Relaxed structures from a DFT study of the gas-phase insertion B(CH3)3 + SiCl2 → CH3B(CH3)SiCl2CH3

They can include metastable forms and fragments. Learned potentials proposed many of the starting structures.

A free molecule (1 B, 3 C, 2 Cl, 9 H and 1 Si atoms, singlet), relaxed in ωB97X-D3(BJ):
16
pbc="F F F"
C -0.202 -1.521 1.669
H -1.055 -1.674 2.35
H 0.667 -1.243 2.302
H 0.078 -2.473 1.193
B -0.368 -0.321 0.682
C -1.386 0.842 0.936
H -2.282 0.567 0.342
H -1.072 1.828 0.56
H -1.72 0.933 1.982
Si 0.713 -0.327 -1.021
C 1.073 1.29 -1.855
H 1.688 1.929 -1.202
H 0.133 1.818 -2.079
H 1.617 1.127 -2.798
Cl 2.514 -1.295 -0.726
Cl -0.399 -1.48 -2.334
